DFT results

[r2SCAN+U] CoMg2O4 in #227: quadrupole coupling size (Co) = 2.08 MHz, highest NQR line (Co) = 0.409 MHz, field gradient Vzz (O) = 5.46 ×10²¹ V/m², field gradient's asymmetry (O) = 0.00, quadrupole coupling size (O) = 3.38 MHz, highest NQR line (O) = 1.01 MHz
[r2SCAN] Ni2FeBa2N2 in #64: quadrupole coupling size (N) = 0.897 MHz, highest NQR line (N) = 0.710 MHz
[r2SCAN] Al2GaMgSr in #44: quadrupole coupling size (Mg) = 5.22 MHz, highest NQR line (Mg) = 1.55 MHz, field gradient Vzz (Ga) = 2.16 ×10²¹ V/m², field gradient's asymmetry (Ga) = 0.02, quadrupole coupling size (Ga) = 8.93 MHz, highest NQR line (Ga) = 4.47 MHz
[r2SCAN] MgGeWO6 in #163: quadrupole coupling size (O) = 2.72 MHz, highest NQR line (O) = 0.740 MHz
[r2SCAN] AuRhTeO6 in P-31c: quadrupole coupling size (O) = 8.49 MHz, highest NQR line (O) = 2.49 MHz
[r2SCAN+rVV10] ScY2LaTe4 in #10: quadrupole coupling size (Sc) = 1.18 MHz, highest NQR line (Sc) = 0.252 MHz
[r2SCAN] La2TiPt3Si4 in P-4m2: quadrupole coupling size (Ti) = 1.42 MHz, highest NQR line (Ti) = 0.304 MHz
[r2SCAN] La4Ni2InGe4 in C2/m: quadrupole coupling size (In) = 207 MHz, highest NQR line (In) = 33.6 MHz